| Crystal | Space group | Functional | V/N [Å³ per atom] |
|---|---|---|---|
| TlNpVO6 | No. 5 | r2SCAN+U | 18.3 |
| MgZrCu2 | Fm-3m | r²SCAN | 16.0 |
| VMn4Co10Si5 | R-3m | r²SCAN | 11.0 |
| Y7Al2Te2 | No. 44 | r²SCAN | 28.7 |
| NiPtTeO6 | P42nm | r2SCAN+U | 10.8 |
| RhCu8 | No. 139 | r²SCAN | 11.8 |
| Sr2CuZnGa2 | Ibam | r²SCAN | 23.8 |
| CaY2 | Cmcm | r²SCAN | 36.0 |
| HgIn2HfBr6 | No. 1 | r2SCAN+rVV10 | 31.3 |
| Hf2Cu2Zn15 | No. 166 | r²SCAN | 14.3 |
| ZnTi4N2S | No. 187 | r²SCAN | 12.6 |
| TiPdZn | No. 129 | r²SCAN | 14.9 |
| Ba3Ca3As4P2 | No. 189 | r2SCAN+rVV10 | 30.3 |
| Co2NiPdN | No. 123 | r²SCAN | 10.9 |
| Tl3UNp3S8 | No. 166 | r2SCAN+rVV10 | 28.5 |
| CuAsP | P21/c | r²SCAN | 17.8 |